Task: estimate the harmonic transition-state theory on rev-vdW-DF2 result for the TiSi2(111) surface reaction Si2H6* → SiH3SiH2* + H* (C54 structure, Si-terminated slab, 8.8 at./nm² of preadsorbed Br) (surface cell area 1.36 nm²) (remark: this method missed its lab check on clean surfaces' barriers; the surface itself rearranges; the layer rearranges into a higher form than its reference, and a lower one may exist; an adsorbed state may be short-lived; the layer has a lower arrangement that the search missed; the search may have missed a lower arrangement of the layer; may include a further rebuilding of the surface; the layer is metastable).
Answer: base-10 logarithm of the per-site reverse rate constant in s⁻¹ at 300 °C and unit coverages 3.4

Task: estimate the harmonic transition-state theory on r²SCAN+rVV10//rev-vdW-DF2 result for MoO2Cl2(a) + H(a) → MoO2Cl(a) + HCl(a) on tetragonal MoSi2(112) (Si-terminated) (remark: the same calculation in rev-vdW-DF2 missed its lab check on barriers; the surface itself rearranges; a lower path, on which other bonds change too, may exist; only an estimate, as no saddle converged).
Answer: base-10 logarithm of the per-site reverse rate constant in s⁻¹ at 300 °C and unit coverages -0.8

Q: What does harmonic transition-state theory on optB88-vdW//rev-vdW-DF2 give for the reaction SiH3OC(CH3)(CHC(CH3)(O))* → SiH2OC(CH3)(CHC(CH3)(O))* + H* on Mo(110) (remark: the same calculation in rev-vdW-DF2 missed its lab check on barriers; it probably has a faster way to split)?
A: The base-10 logarithm of the per-site reverse rate constant in s⁻¹ at 300 °C and unit coverages is 9.4 and the log10 of the reactive sticking coefficient at 300 °C is 0.0.

Task: estimate the harmonic transition-state theory on optB88-vdW//rev-vdW-DF2 result for SiClI2* → SiI2* + Cl* on Co/Si-terminated CoSi2(110) (remark: the same calculation in rev-vdW-DF2 missed its lab check on barriers; an adsorbate has partly split).
Answer: base-10 logarithm of the per-site reverse rate constant in s⁻¹ at 300 °C and unit coverages 9.9

Q: What does harmonic transition-state theory on RPBE//rev-vdW-DF2 give for the reaction Ru(CH2CHCHCH2)(PhEt)* + O* → Ru(cyclo[C(CH2CH2)CHCHCHCHCH])(CH2CHCHCH2)* + OH* on Ru(10-15) (PhEt: ethylbenzene) (remark: a bond is so stretched that an adsorbate may be little more than its pieces; only an estimate, as no saddle converged; further bonds break past the saddle)?
A: The base-10 logarithm of the per-site reverse rate constant in s⁻¹ at 300 °C and unit coverages is -10.5.

Q: What does harmonic transition-state theory on r²SCAN+rVV10//rev-vdW-DF2 give for the reaction BH3* → BH2* + H* on Rh(111) precovered with 1.3 acac per nm² (1.57 nm² cell, acac: acetylacetonate) (remark: the same calculation in rev-vdW-DF2 missed its lab check on clean surfaces' barriers; a bond is so stretched that an adsorbate may be little more than its pieces; the slab's lower magnetic state isn't used)?
A: The base-10 logarithm of the per-site reverse rate constant in s⁻¹ at 300 °C and unit coverages is 10.9.

Q: What does harmonic transition-state theory on RPBE//rev-vdW-DF2 give for the surface reaction Al(N(CH3)2)2(acac)(ads) → Al(N(CH3)2)(acac)(ads) + N(CH3)2(ads) on Al/Co-terminated CoAl(110) (acac: acetylacetonate) (remark: the program warned about an electronic state)?
A: The base-10 logarithm of the per-site reverse rate constant in s⁻¹ at 300 °C and unit coverages is -4.1 and the log10 of the reactive sticking coefficient at 300 °C is -19.4.

Task: estimate the harmonic transition-state theory on r²SCAN+rVV10//rev-vdW-DF2 result for the conversion of adsorbed TaCl5 and adsorbed AlH3 into adsorbed AlH3Cl and adsorbed TaCl4 on Al-terminated Al3Ta(110) (remark: the same calculation in rev-vdW-DF2 missed its lab check on barriers; the program warned about an electronic state).
Answer: base-10 logarithm of the per-site reverse rate constant in s⁻¹ at 300 °C and unit coverages -0.3

Task: estimate the harmonic transition-state theory on r²SCAN+rVV10//rev-vdW-DF2 result for the dissociation of adsorbed Ta(CH3)3 into adsorbed Ta(CH3)2 and CH3 on the Si-terminated TaSi2(10-12) surface (remark: the same calculation in rev-vdW-DF2 missed its lab check on barriers).
Answer: base-10 logarithm of the per-site reverse rate constant in s⁻¹ at 300 °C and unit coverages 3.4

Task: estimate the harmonic transition-state theory on r²SCAN+rVV10//rev-vdW-DF2 result for RhF2(ads) → RhF(ads) + F(ads) on Si-terminated RhSi(011) (MnP type, axes b < a < c) (remark: the same calculation in rev-vdW-DF2 missed its lab check on barriers; a bond is so stretched that an adsorbate may be little more than its pieces; the barrier may be too low, as DFT didn't follow the whole path; no saddle, as the path falls straight to the products; a reactant or product has no intact minimum).
Answer: base-10 logarithm of the per-site reverse rate constant in s⁻¹ at 300 °C and unit coverages 1.4

Q: What does harmonic transition-state theory on optB88-vdW//rev-vdW-DF2 give for the dissociation step MoO(HCl)(NH2)(ad) → MoO(NH2)(ad) + HCl(ad) on β-Mo2N(001) with mixed Mo/N termination (remark: the same calculation in rev-vdW-DF2 missed its lab check on barriers; only an estimate, as no saddle converged)?
A: The base-10 logarithm of the per-site reverse rate constant in s⁻¹ at 300 °C and unit coverages is 5.0.

Q: What does harmonic transition-state theory on RPBE//rev-vdW-DF2 give for scission of surface-bound Ir(CH2CHCH2)3 into surface-bound Ir(CH2CHCH2)2 and CH2CHCH2 on the Al/Ir termination of IrAl(110) (remark: a bond is so stretched that an adsorbate may be little more than its pieces; only an estimate, as no saddle converged)?
A: The base-10 logarithm of the per-site reverse rate constant in s⁻¹ at 300 °C and unit coverages is -10.5.

Task: estimate the harmonic transition-state theory on rev-vdW-DF2 result for the reaction Hacac* → acac* + H* on Al-terminated θ-CuAl2(001) (Hacac: acetylacetone (enol), acac: acetylacetonate) (remark: this method missed its lab check on barriers; the surface itself rearranges).
Answer: base-10 logarithm of the per-site reverse rate constant in s⁻¹ at 300 °C and unit coverages 3.3

Task: estimate the harmonic transition-state theory on RPBE//rev-vdW-DF2 result for CH3CH2CH3* → CH3CH2CH2* + H* on Co/Si-terminated CoSi(100).
Answer: base-10 logarithm of the per-site reverse rate constant in s⁻¹ at 300 °C and unit coverages 9.4 and log10 of the reactive sticking coefficient at 300 °C -11.9

Q: What does harmonic transition-state theory on r²SCAN+rVV10//rev-vdW-DF2 give for the elementary step NH3* + F* → NH2* + HF* on Al/Rh-terminated RhAl(110) (remark: the same calculation in rev-vdW-DF2 missed its lab check on barriers)?
A: The base-10 logarithm of the per-site reverse rate constant in s⁻¹ at 300 °C and unit coverages is 10.8.

Task: estimate the harmonic transition-state theory on RPBE//rev-vdW-DF2 result for the surface reaction Al(CH3)2Cl_ads → Al(CH3)Cl_ads + CH3_ads over Co(0001) (remark: it probably has a faster way to split; only an estimate, as no saddle converged; a reactant or product has no intact minimum).
Answer: base-10 logarithm of the per-site reverse rate constant in s⁻¹ at 300 °C and unit coverages 1.9

Q: What does harmonic transition-state theory on rev-vdW-DF2 give for H2O* + I* → HI* + OH* on γ-TiAl(110) (Al termination) (remark: this method missed its lab check on barriers)?
A: The base-10 logarithm of the per-site reverse rate constant in s⁻¹ at 300 °C and unit coverages is 11.1.

Task: estimate the harmonic transition-state theory on RPBE//rev-vdW-DF2 result for dissociation of adsorbed SiH3CH3 into adsorbed SiH2CH3 and an adsorbed H atom on Si-terminated IrSi(011) (axes b < a < c) (remark: the saddle has no imaginary mode on a rigid slab; it probably has a faster way to split; the saddle is mainly another motion than the bond's breaking).
Answer: base-10 logarithm of the per-site reverse rate constant in s⁻¹ at 300 °C and unit coverages 1.6 and log10 of the reactive sticking coefficient at 300 °C -5.2